pre-reactive complex for gas-phase ligand exchange between TiH$_3$Cl and SiH$_4$ to form TiH$_4$ and SiH$_3$Cl, spin multiplicity 1
functional: ωB97X-D3(BJ)
distance between the Si and Cl atoms that become bonded in the reaction: 4.17 angstrom
Si-Cl MBO (bond formed on reaction): 0.00

reactant complex of the gas-phase oxidative addition Rh(hfac)(CO) + SiH2Cl2 → Rh(SiH2Cl)(hfac)Cl(CO), singlet; hfac: hexafluoroacetylacetonate
functional: ωB97X-D3(BJ)
Si–Cl separation for the bond that undergoes scission in the reaction: 2.10 angstrom
Mayer bond order of the Si–Cl bond broken in the reaction: 0.95
distance between the Rh and Si atoms that become bonded in the reaction: 3.50 angstrom
Rh-Si MBO (bond formed on reaction): 0.00
distance between the Rh and Cl atoms that become bonded in the reaction: 2.38 angstrom
Rh-Cl MBO (bond formed on reaction): 0.47